Task: estimate the r2SCAN result for neutral antisite Ga on the vanadium sublattice in GaO₆Sr₂V [Fm3̄m] (40-atom host supercell) (remark: doubtful).
Answer: net magnetic moment of the simulation cell (spin only) 0.039 μB

Q: What does SCAN give for neutral antisite Al on the As sublattice (site 3 of 5) in Al₈As₅P₃ [Pm] (32-atom host supercell) (remark: doubtful)?
A: The net magnetic moment of the simulation cell (spin only) is 0.222 μB and the highest spin magnetic moment among all atomic sites is 0.021 μB.